Calculated properties

We ran r2SCAN on cubic Y2O3 (yttrium oxide) [Ia-3] (bixbyite (Ia-3), shear system (011)[100] with the other five stress components relaxed) (remark: not checked against measurements; earlier instabilities weren't tested) and found that its critical engineering shear strain at the stress peak is 22.8 %.

We ran r2SCAN on SiO2 [P41212] (α-cristobalite structure, in shear on (010) along [100], other stresses relaxed) (remark: not checked against measurements; in r2SCAN an instability sets in before the peak; the crystal gives way abruptly) and found that its critical engineering shear strain at the stress peak is 56 %.